## germanium-I, Co_Ge, at the measured lattice, charge -1, spin 1, about C3v symmetry, nucleus: Ge with 4 Ge at 2.44 to 2.46 Å, 3.99 Å from the atom with the most spin, mean of 3 alike
DD-PBE0 on HSE06 geometries results
remark: a mean over unlike nuclei or directions; sensitive to the k-mesh
net unpaired spin inside the atomic Voronoi polyhedron: -0.004 electrons

## ferroelectric orthorhombic hafnium dioxide, Ti_Hf–Y_Hf, charge 0, spin 1/2, about C1 symmetry, nucleus: Hf with 7 O at 2.08 to 2.20 Å, 2.13 Å from the atom with the most spin
DD-PBE0 on HSE06 geometries results
remark: a lower, rearranged state exists; the electron may be partly the host's own
net unpaired spin inside the atomic Voronoi polyhedron: -0.007 electrons

## cubic Y2O3 (space group Ia-3), interstitial O next to interstitial O, charge -1, spin 1/2, about C1 symmetry, nucleus: Y with 7 O at 2.23 to 2.37 Å, 2.26 Å from the atom with the most spin
HSE06 results
remark: this charge is never the stable one
net unpaired spin inside the atomic Voronoi polyhedron: -0.009 electrons
integrated s spin density inside the atomic PAW sphere: -0.002 electrons
p-orbital spin population in the atom's PAW sphere: -0.004 electrons
d-projected spin magnetization within the atom's PAW sphere: -0.009 electrons
f-projected spin magnetization within the atom's PAW sphere: 0.001 electrons

## hexagonal lanthanum(III) oxide, Ge_La–Si_La, charge +1, spin 1/2, about C1 symmetry, nucleus: La with 7 O at 2.33 to 2.76 Å, 3.44 Å from the atom with the most spin, mean of 2 alike
HSE06 results
remark: this charge is never the stable one
net unpaired spin inside the atomic Voronoi polyhedron: 0.002 electrons
f-projected spin magnetization within the atom's PAW sphere: 0.001 electrons

## monoclinic ZrO2 (space group P21/c), F on O's site next to Ti on Zr's site, charge -1, spin 1, on the O site with 3 Zr at a mean 2.09 Å, about C1 symmetry, nucleus: F with 2 Zr at 2.15 to 2.26 Å and 1 Ti at 2.20 Å, part of the defect, 2.2 Å from the atom with the most spin
PBEsol on HSE06 geometries results
net unpaired spin inside the atomic Voronoi polyhedron: 0.020 electrons

## tetragonal SrTiO3 (space group I4/mcm), Ag on Ti's site, charge -1, spin 1, about C1 symmetry, nucleus: Ti with 6 O at 1.84 to 2.06 Å, 3.9 Å from the atom with the most spin, mean of 3 alike
DD-PBE0 on HSE06 geometries results
remark: some of the distortion may be the host's own
net unpaired spin inside the atomic Voronoi polyhedron: 0.020 electrons

## 4H-SiC (space group P63mc), B on Si's site next to Sc on Si's site, 4H polytype, charge -1, spin 1/2, on the hexagonal site of Si and the quasi-cubic site of Si, about Cs symmetry, nucleus: Sc with 5 C at 2.09 to 2.81 Å, part of the defect, 2.15 Å from the atom with the most spin
DD-PBE0 on HSE06 geometries results
net unpaired spin inside the atomic Voronoi polyhedron: 0.107 electrons

## diamond cubic Si (space group Fd-3m), interstitial Ca, charge 0, spin 1, about C3v symmetry, nucleus: Si with 4 Si at 2.33 to 2.49 Å and 1 Ca at 2.82 Å, 2.82 Å from the atom with the most spin, mean of 3 alike
HSE06 results
remark: probably depends on the cell's size
net unpaired spin inside the atomic Voronoi polyhedron: 0.071 electrons
p-orbital spin population in the atom's PAW sphere: 0.016 electrons
d-projected spin magnetization within the atom's PAW sphere: 0.002 electrons

## wurtzite AlN (space group P63mc), Ge on Al's site next to a vacancy of N, charge -1, spin 1/2, about Cs symmetry, nucleus: Al with 4 N at 1.89 to 1.90 Å, 3.27 Å from the atom with the most spin, mean of 2 alike
r2SCAN on HSE06 geometries results
remark: this charge is never the stable one
net unpaired spin inside the atomic Voronoi polyhedron: 0.007 electrons

## β-Si3N4 (space group P63/m), C on Si's site next to Hf on Si's site, charge +1, spin 1/2, about C1 symmetry, nucleus: Hf with 5 N at 1.99 to 2.78 Å, part of the defect, 3.22 Å from the atom with the most spin
HSE06 results
net unpaired spin inside the atomic Voronoi polyhedron: -0.005 electrons
d-projected spin magnetization within the atom's PAW sphere: -0.003 electrons

## cubic indium(III) phosphide (space group F-43m, #216), C_P–P_In, charge 0, spin 1/2, about Cs symmetry, nucleus: In with 4 P at 2.56 to 2.57 Å, 6.57 Å from the atom with the most spin
PBEsol on HSE06 geometries results
net unpaired spin inside the atomic Voronoi polyhedron: 0.010 electrons

## alpha-aluminium oxide (space group R-3c, #167), C_O–C_O, charge +1, spin 1/2, about C1 symmetry, nucleus: Al with 5 O at 1.86 to 1.98 Å and 1 C at 2.04 Å, 2.04 Å from the atom with the most spin
PBEsol on HSE06 geometries results
net unpaired spin inside the atomic Voronoi polyhedron: 0.034 electrons

## zinc-blende SiGe (space group F-43m, #216), P_Ge–Sb_Si, an ordered alloy, charge +1, spin 1/2, about C3v symmetry, nucleus: P with 3 Si at 2.29 Å and 1 Sb at 2.76 Å, part of the defect and with the most spin
PBEsol on HSE06 geometries results
net unpaired spin inside the atomic Voronoi polyhedron: 0.198 electrons

## alpha-gallium(III) nitride, P_N–Be_i, charge +1, spin 1/2, about Cs symmetry, nucleus: P with 1 Be at 2.09 Å and 4 Ga at 2.24 to 2.26 Å, part of the defect, 2.09 Å from the atom with the most spin
DD-PBE0 on HSE06 geometries results
remark: this charge is never the stable one
net unpaired spin inside the atomic Voronoi polyhedron: 0.038 electrons

## cubic gallium(III) arsenide, Ga_As–V_As, charge +2, spin 1/2, about Cs symmetry, nucleus: Ga with 4 Ga at 2.35 to 2.46 Å, part of the defect and with the most spin
DD-PBE0 on HSE06 geometries results
remark: probably depends on the cell's size
net unpaired spin inside the atomic Voronoi polyhedron: 0.196 electrons

## beta-gallia, K_Ga, charge +1, spin 3/2, on the Ga site with 4 O at a mean 1.84 Å, about C1 symmetry, nucleus: K with 6 O at 2.22 to 3.22 Å, part of the defect, 2.22 Å from the atom with the most spin
r2SCAN on HSE06 geometries results
remark: a lower, rearranged state exists
net unpaired spin inside the atomic Voronoi polyhedron: 0.048 electrons

## hafnium zirconate (space group Pc, #7), W_Hf–V_Zr, polar orthorhombic phase, Hf and Zr in alternate (001) planes, charge -3, spin 1/2, about C1 symmetry, nucleus: Zr with 7 O at 2.04 to 2.25 Å, 3.47 Å from the atom with the most spin
HSE06 results
net unpaired spin inside the atomic Voronoi polyhedron: 0.003 electrons
integrated s spin density inside the atomic PAW sphere: 0.002 electrons
d-projected spin magnetization within the atom's PAW sphere: 0.002 electrons

## zinc-blende gallium(III) phosphide (space group F-43m, #216), Te_P–H_i, charge +1, spin 1/2, about Cs symmetry, nucleus: P with 1 H at 1.50 Å and 4 Ga at 2.36 to 2.62 Å, 2.62 Å from the atom with the most spin
r2SCAN on HSE06 geometries results
remark: this charge is never the stable one
net unpaired spin inside the atomic Voronoi polyhedron: 0.082 electrons

## bixbyite In2O3 (space group Ia-3), C on O's site next to Sn on In's site, charge 0, spin 1/2, on the In site with 6 O at a mean 2.18 Å, about C1 symmetry, nucleus: Sn with 5 O at 2.09 to 2.16 Å and 1 C at 2.12 Å, part of the defect, 2.12 Å from the atom with the most spin
DD-PBE0 on HSE06 geometries results
net unpaired spin inside the atomic Voronoi polyhedron: -0.001 electrons

## zircon (ZrSiO4), F_O–La_Zr, charge +1, spin 1/2, about C1 symmetry, nucleus: La with 7 O at 2.25 to 2.46 Å and 1 F at 2.41 Å, part of the defect, 4.87 Å from the atom with the most spin
PBEsol on HSE06 geometries results
remark: the defect's images may have set the spin's place
net unpaired spin inside the atomic Voronoi polyhedron: 0.006 electrons

## sinoite (disilicon dinitride oxide), Co_Si, charge -1, spin 2, about C1 symmetry, nucleus: Si with 1 O at 1.63 Å and 3 N at 1.68 to 1.74 Å, 3.06 Å from the atom with the most spin
PBEsol on HSE06 geometries results
net unpaired spin inside the atomic Voronoi polyhedron: 0.017 electrons

## rutile SnO2 (space group P42/mnm), In on Sn's site next to Nb on Sn's site, charge +1, spin 1/2, about Cs symmetry, nucleus: Sn with 6 O at 2.05 to 2.08 Å, 4.77 Å from the atom with the most spin, mean of 2 alike
DD-PBE0 on HSE06 geometries results
net unpaired spin inside the atomic Voronoi polyhedron: 0.000 electrons

## C (space group Fd-3m), Co on C's site, charge -2, spin 3/2, about Td symmetry, nucleus: C with 4 C at 1.49 to 1.56 Å, 2.56 Å from the atom with the most spin, mean of 12 alike
r2SCAN on HSE06 geometries results
net unpaired spin inside the atomic Voronoi polyhedron: 0.012 electrons